- tetragonal VO2 (space group No. 87), at a pressure of 10 GPa: PBE a-axis lattice constant 9.758 angstrom, c lattice constant 2.805 angstrom, D_calc 4.125 g/cm^3, ⟨dNN⟩ 1.819 angstrom, smallest first-neighbour distance of oxygen 1.795 angstrom, longest center-to-vertex distance in the O coordination polyhedron 2.054 angstrom [measured: VO2 (VO2 (A_H), I4/m) at ambient pressure: a = 8.476, c = 3.824 Å; VO2 (monoclinic, P21/c) at ambient pressure: density 4.65 g/cm³ (X-ray density)]